DFT results

## IrPdCuAl (F-43m)
HSE06 hybrid DFT results
volume: 13 Å³/atom

## CaCu2SiP (I4mm)
optB88-vdW results
heat of formation: -0.6 eV per atom

## TiRu7 (Fm-3m)
GFN1-xTB (tight binding) results
bulk elastic modulus: 194 GPa

## Ba2LaZrO6 (C2/m)
optB86b-vdW results
remark: doubtful: it includes the strain energy of another functional's geometry
heat of formation: -3.2 eV per atom

## Hf3TaCN3 (Pmmm)
DFT (PBEsol) results
bulk elastic modulus: 292 GPa

## ErAl2 (P6/mmm)
PET-OMat-S (machine-learned potential) results
elastic modulus C44: 73.29 GPa
Poisson's ratio (Voigt–Reuss–Hill average): 0.197
longitudinal sound velocity vl (polycrystalline): 5.107 km s⁻¹
aggregate shear-wave velocity VS: 3.136 km s⁻¹
ΘD (elastic): 377.2 K

## CsAgPtF6 (P312)
DFT-LDA results
heat of formation: -1.8 eV per atom

## Rb3Al2GaBi3H3 (R3), +1% uniaxial strain along [1-100]
SevenNet-0+D3(BJ) (machine-learned potential) results
ΔE vs. the undeformed cell: 0.193 meV atom⁻¹
tension-positive uniaxial stress: 0.220 GPa

## Zn2BiSbO6 (R-3)
HISS results
calculated band gap: 4.3 eV

## CsK2InCl6 (R3), +2% biaxial strain in the (0001) plane
HSE06 hybrid DFT results
calculated band gap: 5.2 eV

## BaNi3 (R-3m), -2% uniaxial strain along [0001]
r2SCAN meta-GGA results
volume: 19 Å³/atom

## ZrAuZn4 (P6/mmm), +1.6% biaxial strain in the (11-20) plane
mBEEF results
DOS within ~0.2 eV of EF: 0.395 states/eV per atom

## GeSe2 (I4/mcm)
DFT-LDA results
remark: doubtful: differences from other cells or methods may come from unequal k-meshes, smearings or other settings
frequency of the lowest Γ-point optical mode (negative values denote imaginary frequencies): -56.13 cm-1

## Zn4SeTe3 (P3m1)
HSE06 hybrid DFT results
elastic modulus C13: 27.19 GPa
elastic modulus C33: 100.5 GPa
elastic modulus C44: 20.63 GPa
Poisson's ratio (Voigt–Reuss–Hill average): 0.289
longitudinal sound velocity vl (polycrystalline): 3.894 km s⁻¹
aggregate shear-wave velocity VS: 2.119 km s⁻¹

## YNiAuZn (R3m), on the lattice of YNiCuZn
r2SCAN meta-GGA results
frequency of the lowest Γ-point optical mode (negative values denote imaginary frequencies): 101.4 cm-1

## BeHg4Se5 (I-4)
PET-OMat-S+D3(BJ) (machine-learned potential) results
elastic modulus C44: 25.70 GPa
Poisson's ratio (Voigt–Reuss–Hill average): 0.350
longitudinal sound velocity vl (polycrystalline): 3.154 km s⁻¹
aggregate shear-wave velocity VS: 1.514 km s⁻¹
ΘD (elastic): 170.5 K

## Sr2P (I4_1/amd)
r2SCAN meta-GGA results
ρ0λ along c: 56.27 10⁻¹⁶ Ω m²

## ZrTiPd2Cu2In2 (P-4m2)
vdW-DF3-opt2 results
DOS within ~0.2 eV of EF: 0.478 states/eV per atom

## Hg2ZnSeTe2 (Imm2), -1.2% uniaxial strain along [100]
r²SCAN+D3(BJ)+SOC results
volume: 30 Å³/atom

## C54 TiGe2 (Fddd), +1% biaxial strain in the (001) plane
r2SCAN meta-GGA results
remark: without LO-TO splitting
highest Γ-point phonon frequency: 311 cm-1

## Na2PbSnCl6 (R3)
PET-MAD-S 1.6 (machine-learned potential) results
heat of formation: -1.6 eV per atom

## YTiB4 (P6/mmm)
OFR2 results
volume: 10 Å³/atom

## Si3GeSn2 (P3m1), -2.25% biaxial strain in the (0001) plane, other dimensions held
HSE06 hybrid DFT results
calculated band gap: 0.7 eV

## BiSO (I4/mmm)
DFT (PBEsol) results
heat of formation: -0.9 eV per atom